Calculated properties

| crystal | space group | functional | remark | highest phonon wavenumber at q = 0 (without LO–TO splitting) [cm⁻¹] |
|---|---|---|---|---|
| HfPtSi | Imm2, #44 | MACE-MPA-0 (machine-learned potential) | without LO-TO splitting | 387 |